DFT results

1. tetragonal HfZrAu2Ge4 [P4mm], Va(Zr)^×, 32-atom cell: r2SCAN average outward displacement of the defect's nearest neighbors -0.060 Å, maximum atomic displacement in the host lattice 0.079 Å
2. cubic Mn2IrAl [F-43m], Va(Mn)^× (next to 4 Ir and 4 Mn), 32-atom cell: r2SCAN (remark: doubtful: a reported test of magnetic order or of stability may not show what is said of it) average outward displacement of the defect's nearest neighbors -0.281 Å, maximum atomic displacement in the host lattice 0.598 Å
3. orthorhombic In5Ga2P5As2 [Imm2], Va(Ga)^× (next to 4 P), 28-atom cell: r2SCAN average outward displacement of the defect's nearest neighbors -0.013 Å, maximum atomic displacement in the host lattice 0.109 Å
4. rhombohedral MgZn3S2Se2 [R3m], Se(S)^× (next to 1 Mg and 3 Zn), 32-atom cell: r2SCAN average outward displacement of the defect's nearest neighbors 0.081 Å, maximum atomic displacement in the host lattice 0.124 Å